Computed values

With DFT (r2SCAN), we obtain for ScGeSe3 in #148 a m_e* of 0.95 m_0.